a mean-field microkinetic model on optB88-vdW//rev-vdW-DF2 (worse than guessing on published processes) gives the Cp2MoH2/purge/O3/purge sequence for thermal ALD of Mo on Mo(110) (doses: 10 Pa for 2 s then 100 Pa for 10 s, with 5 s purges) (remark: this model missed its lab check; the model has no sink for the precursor's carbon, so any that stays limits growth; saturation is unsure, as dense layers rebuild the surface; self-limited growth) a net Mo growth per cycle (400 °C) of 1.6 atoms/nm².